Simulation summary

Task: estimate the rev-vdW-DF2 result for solid C3H12BN (SMILES [BH3-][N+](C)(C)C) (molecular crystal, space group R3m, Z = 1 in the primitive cell).
Answer: mean B–N bond distance 1.617 angstrom, closest approach of boron and hydrogen atoms in different molecules 2.95 angstrom, closest approach of carbon and hydrogen atoms in different molecules 2.94 angstrom and nearest H–H distance between neighbouring molecules 2.49 angstrom

Q: What does rev-vdW-DF2 give for solid CH8BN (SMILES [BH3-][NH2+]C) (orthorhombic molecular crystal, Pnma (No. 62), Z = 4)?
A: The mean B–N bond distance is 1.596 angstrom, the closest approach of boron and hydrogen atoms in different molecules is 2.51 angstrom, the nearest H–H distance between neighbouring molecules is 1.87 angstrom and the closest approach of nitrogen and boron atoms in different molecules is 3.42 angstrom.